Crystal  Space group  Case  Functional  Remark  Result
SnGe3SeTe3  R3m  neutral germanium vacancy (site 2 of 3), 32-atom simulation cell  DFT-r2SCAN  -  average outward relaxation of the first-neighbor shell around the defect 0.128 angstrom; max. displacement of host atoms 0.390 angstrom
ε-indium(II) selenide  -  molybdenum at the indium position (site 2 of 2), sublattice concentration 1/16  r2SCAN+rVV10  -  a 4.024 angstrom; lattice constant c 16.74 angstrom; average of the 4 shortest interatomic distances from the doping site 2.556 angstrom; change in cell volume per atom -0.343 %
keithconnite (Pd20Te7)  -  silver at the palladium position (site 3 of 4), sublattice concentration 1/20  DFT-PBEsol  -  density of states within about 0.4 eV of the Fermi energy 0.432 states/eV per atom
HfTiPd  P4/mmm  -  PET-OMat-S (machine-learned potential)  -  cell volume per atom 18 Å3/atom
La2Rh2Pd  P4/mbm  (100) surface, 7.4 Å film  HISS  -  density of states within about 0.2 eV of the Fermi energy 0.201 states/eV per atom
Ag2TeO3  P21/c  -  DFT-HSE06  -  calculated smallest valence-to-conduction band gap at the same k-point 3.276 eV
Zr2Pd2Ag2InAl  P-4m2  neutral aluminum on the zirconium site (14-fold site), 32-atom supercell, elemental reference states  DFT-r2SCAN  -  energy of formation 1.3 eV
MgHgS2  -  (010) slab, thickness ≈ 9 Å, indices referred to the ordered cell, Zn substituted for the outermost Hg  DFT-PBEsol  -  ionisation energy 6.1 eV
Sr2MgSb2  Cmc2_1  -  SevenNet-0 (machine-learned potential)  -  cell volume per atom 35 Å3/atom
HfTiRh6  P4/mmm  sodium at the hafnium position, sublattice concentration 1/4  DFT-r2SCAN  -  a 5.480 angstrom; lattice constant c 3.847 angstrom; average of the 12 shortest interatomic distances from the doping site 2.770 angstrom; change in cell volume per atom -0.313 %
Ti3Cu2O  P4_132  manganese at the copper position, sublattice concentration 1/8  DFT-HSE06  doubtful: the cells may be in different spin or electronic states, so their differences needn't come from the stated change  density of states within about 0.4 eV of the Fermi energy 0.466 states/eV per atom
MgCrIn5  P4/mmm  copper at the chromium position, sublattice concentration 1/4  PBEsol+DMFT  -  maximum dynamically screened moment of a d shell in the paramagnetic state 3.754 Bohr magnetons; largest instantaneous d-electron local moment 3.934 Bohr magnetons
La2BiO2  I4/mmm  Ce substituting for La, 10% Ce  DFT-PBEsol  -  a 4.032 angstrom; lattice constant c 13.81 angstrom; average of the 4 shortest interatomic distances from the doping site 2.247 angstrom; change in cell volume per atom -1.889 %
Ru3IrCo3  P3m1  iron at the cobalt position (site 6 of 6), doped with 16.7% iron  DFT-r2SCAN  -  a 2.667 angstrom; lattice constant c 28.93 angstrom; average of the 12 shortest interatomic distances from the doping site 2.595 angstrom; change in cell volume per atom 0.796 %
MgV2O2F8  C2/m  isolated sheet, 1L nanosheet  HISS  -  calculated Eg 6.5 eV
FeCo4Al5 (110)  P4/mmm  film thickness 6.0 Å  DFT-PBEsol  -  E_surf 2.5 J/m2